Calculated properties

Calculations on atomic H adsorbed on bare Ru(10-10) (coverage 1.09 per nm²) with r²SCAN+rVV10 yield a shortest bond length between an H atom of the adsorbate and an Ru atom of the surface of 1.85 angstrom.